Computed values

formula & space group & system & functional & remark & result \\
\hline
Ti$_{3}$Ni & Cmcm & - & vdW-DF2 & doubtful: it includes the strain energy of another functional's geometry & formation energy -0.1 eV per atom \\
ordered Ga$_{0.2}$Al$_{0.8}$N & I$\bar{4}$ & - & HSE06 & - & calculated smallest direct gap 4.945 eV \\
orthorhombic Ba$_{2}$SiO$_{4}$ & Pnma & indium-on-silicon substitution (In$_\text{Si}$), 1 out of 4 & r²SCAN & - & net spin moment of the cell 1 μB; largest spin moment on one atom 0.423 μB \\
Nb5Mo3 & P4/mmm & neutral Nb vacancy (site 2 of 3), 32-atom cell & r²SCAN & - & density of states within about 0.4 eV of the Fermi level 0.898 states/eV per atom \\
Nb4N5 & I4/m & B substituting for N (4-fold site), 1 in 20 & MGGAC & - & density of states within about 0.4 eV of the Fermi level 0.210 states/eV per atom \\
(10$\bar{1}$0)-oriented Sc$_{4}$IrCu$_{2}$Al surface & R$\bar{3}$m & 6.6 Å thick film & PBEsol & - & work function 3.5 eV \\
SrMg8Zn4 & C2/m & neutral Mg vacancy (12-fold site), 26-atom cell, from the pure elements & optB88-vdW & doubtful: it includes the strain energy of another functional's geometry & formation energy 0.8 eV \\
MgScAu2 & P63/mmc & neutral Mg-on-Sc antisite, 32-atom cell, from the pure elements & r²SCAN & - & formation energy 0.9 eV \\
ordered Sn$_{0.75}$Ge$_{0.25}$O$_{2}$ & C222 & antimony-on-tin substitution (Sb$_\text{Sn}$) (site 2 of 2), 1 out of 9 & MS2 & - & calculated widest gap near the Fermi level 1.496 eV; calculated gap between filled and empty levels 0.000 eV \\
MgHfNiZn & F$\bar{4}$3m & - & r2SCAN+rVV10 & - & density of states within about 0.2 eV of the Fermi level 0.508 states/eV per atom; mean Fermi velocity 4.123 10⁵ m/s \\
(10$\bar{1}$1)-oriented MgFe$_{6}$Ge$_{6}$ surface & P6/mmm & 11.3 Å thick film & CHGNet 0.3.0 (machine-learned potential) & - & surface energy 0.7 J/m² \\
Zr$_{2}$V$_{2}$MoIr & Cmcm & - & PBEsol & - & formation energy -0.4 eV per atom \\
ordered CuGaSe$_{1.5}$Te$_{0.5}$ & C2 & aluminum-on-gallium substitution (Al$_\text{Ga}$), 1 out of 8 & HSE06 & - & calculated widest gap near the Fermi level 1.410 eV; calculated gap between filled and empty levels 1.410 eV \\
(110)-oriented Li$_{2}$CdSb surface & Fm$\bar{3}$m & 4.7 Å thick film & PBEsol & - & calculated band gap 0.0 eV \\
(100)-oriented AuAg$_{4}$In surface & C2/m & 13.0 Å thick film & r²SCAN & - & calculated band gap 0.0 eV \\
(100)-oriented Ti$_{2}$Co$_{2}$In surface & P4/mbm & 10.5 Å thick film & PBEsol & - & density of states within about 0.2 eV of the Fermi level 0.792 states/eV per atom \\
(010)-oriented ordered Rb$_{0.5}$K$_{0.5}$C surface & Pnma & 11.4 Å thick film & PBEsol & - & calculated smallest direct gap 2.738 eV \\
6H-BaRuO$_{3}$ & - & chlorine-on-oxygen substitution (Cl$_\text{O}$) (site 1 of 2), 1 out of 18 & HSE03 & doubtful: the cell isn't fully relaxed & density of states within about 0.4 eV of the Fermi level 0.393 states/eV per atom \\
(110)-oriented Mg$_{3}$HfNi$_{4}$ surface & P4/mmm & 4.3 Å thick film & GAM & doubtful: it includes the strain energy of another functional's geometry & surface energy 1.6 J/m² \\
Rb$_{2}$OsF$_{2}$Br$_{4}$ & C2/m & tantalum-on-osmium substitution (Ta$_\text{Os}$), 1 out of 4 & r2SCAN+D3(BJ)-ATM & doubtful: it includes the strain energy of another functional's geometry & substitution energy -5.1 eV \\
RbSrCl3 & Pnma, no. 62 & (001) face, 7.6 Å film & HISS & - & calculated smallest direct gap 6.422 eV \\
Ag$_{4}$Al$_{3}$ & C2/m & - & PBEsol & - & volume 16 Å³ per atom \\
ZrNi$_{2}$In$_{5}$ & C2/m & iron-on-nickel substitution (Fe$_\text{Ni}$), 1 out of 8 & OFR2 & doubtful: it includes the strain energy of another functional's geometry & substitution energy 0.9 eV \\
Fe2Pd4Ni5 & C2/m & - & r2SCAN+rVV10 & - & calculated band gap 0.0 eV \\
Hf4Nb2Al3C3 & C2/c & In substituting for Al (site 2 of 2), 1 in 6 & r2SCAN+SOC & - & density of states within about 0.4 eV of the Fermi level 0.330 states/eV per atom \\
Ca$_{3}$Nb$_{3}$Ir$_{6}$Al$_{2}$Zn & F222 & - & PBEsol+SOC & - & formation energy -0.5 eV per atom \\
ZrTe2 & P63mc & sheet, 2 layers & r2SCAN+D3(BJ) & - & density of states within about 0.2 eV of the Fermi level 0.248 states/eV per atom \\
(10$\bar{1}$1)-oriented CaTiO$_{3}$ surface & R$\bar{3}$ & 17.4 Å thick film & PBEsol & - & surface energy 1.0 J/m² \\
(001)-oriented ScTiNi surface & Pnma & 14.7 Å thick film & r2SCAN+rVV10 & - & surface energy 2.1 J/m² \\
V$_{2}$CS & R$\bar{3}$m & neutral vacancy on the sulfur sublattice (v$_\text{S}$), supercell size: 28 atoms, reference: pure elements & MACE-MPA-0 (machine-learned potential) & - & formation energy 1.6 eV \\
RbAgO$_{2}$ & Pmmm & fluorine-on-oxygen substitution (F$_\text{O}$), 1 out of 16 & LDA & - & calculated gap between filled and empty levels 0.168 eV \\
CuZrF$_{6}$ & C2/m & - & HSE06 & doubtful & formation energy -3.1 eV per atom \\